Calculated properties

[GGA-PBE] wurtzite zinc(II) oxide (space group P6_3mc), (10-10) facet, 14.2 Å slab: average nearest-neighbour interatomic distance = 1.954 Å, vertical distance between the film's topmost and bottommost nuclei = 12.30 Å, shortest interatomic distance = 1.865 Å
[GGA-PBEsol] Sc3Al2N5 (space group Immm), (010) surface, 8.8 Å film: average nearest-neighbour interatomic distance = 2.103 Å, vertical distance between the film's topmost and bottommost nuclei = 6.653 Å, shortest interatomic distance = 2.033 Å
[GGA-PBEsol] FeNi3I4Br4, atomically thin sheet: average nearest-neighbour interatomic distance = 2.589 Å, z_max − z_min of the atomic positions = 2.929 Å, lattice parameter a = 7.555 Å, average distance from Ni to its 6 nearest neighbors = 2.611 Å, average distance from Fe to its 6 nearest neighbors = 2.659 Å
[GGA-PBEsol] Sn4As3 (space group R-3m), (10-11) facet, 7.0 Å slab: average nearest-neighbour interatomic distance = 2.744 Å, vertical distance between the film's topmost and bottommost nuclei = 5.943 Å, shortest interatomic distance = 2.682 Å
[GGA-PBE] TiNbRu2 (space group P4/mmm), (110) facet, 8.7 Å slab: average nearest-neighbour interatomic distance = 2.632 Å, vertical distance between the film's topmost and bottommost nuclei = 6.819 Å, shortest interatomic distance = 2.558 Å
[GGA-PBEsol] zinc tin antimonide (space group P-4m2), (001) facet, 9.4 Å slab: average nearest-neighbour interatomic distance = 2.846 Å, vertical distance between the film's topmost and bottommost nuclei = 8.418 Å, shortest interatomic distance = 2.813 Å
[GGA-PBEsol] Ta3Ge4Si2 (space group C2), (001) facet, 20.0 Å slab: average nearest-neighbour interatomic distance = 2.593 Å, vertical distance between the film's topmost and bottommost nuclei = 18.39 Å, shortest interatomic distance = 2.552 Å
[rev-vdW-DF2] SnPtSSe3 (space group C2/m), atomically thin sheet, 1-layer-thick film: average nearest-neighbour interatomic distance = 2.509 Å, z_max − z_min of the atomic positions = 3.094 Å, lattice parameter a = 3.736 Å, lattice constant b = 6.454 Å
[GGA-PBEsol] Ga3AlIn2N6 (space group P31m), (10-10) surface, 9.9 Å film: average nearest-neighbour interatomic distance = 1.928 Å, vertical distance between the film's topmost and bottommost nuclei = 8.151 Å, shortest interatomic distance = 1.844 Å
[GGA-PBEsol] ilmenite-type LN, (0001) facet, 14.2 Å slab: average nearest-neighbour interatomic distance = 1.921 Å, vertical distance between the film's topmost and bottommost nuclei = 12.42 Å, shortest interatomic distance = 1.880 Å
[DFT-LDA] MnCrGa2 (space group Fm-3m), (110) facet, 6.2 Å slab: average nearest-neighbour interatomic distance = 2.504 Å, vertical distance between the film's topmost and bottommost nuclei = 4.545 Å, shortest interatomic distance = 2.474 Å
[GGA-PBEsol] RuNbO4 (space group Cmmm), (100) facet, 13.0 Å slab: average nearest-neighbour interatomic distance = 1.942 Å, vertical distance between the film's topmost and bottommost nuclei = 12.30 Å, shortest interatomic distance = 1.817 Å
[PBE+D3(BJ)] ordered CuS0.5Te0.5 (space group P4mm), atomically thin sheet, 2-layer: average nearest-neighbour interatomic distance = 2.372 Å, z_max − z_min of the atomic positions = 8.860 Å, average interlayer spacing = 5.573 Å
[GGA-PBE] InGa2PSb2 (space group P3m1), (11-20) facet, 8.7 Å slab: average nearest-neighbour interatomic distance = 2.561 Å, vertical distance between the film's topmost and bottommost nuclei = 7.732 Å, shortest interatomic distance = 2.347 Å
[DFT-LDA] CsSc3Au2Te6 (space group C2/m), (110) facet, 12.0 Å slab: average nearest-neighbour interatomic distance = 2.802 Å, vertical distance between the film's topmost and bottommost nuclei = 12.20 Å, shortest interatomic distance = 2.580 Å
[GGA-PBE] TiTaC2 (space group P4/mmm), (110) facet, 11.0 Å slab: average nearest-neighbour interatomic distance = 2.134 Å, vertical distance between the film's topmost and bottommost nuclei = 8.896 Å, shortest interatomic distance = 2.059 Å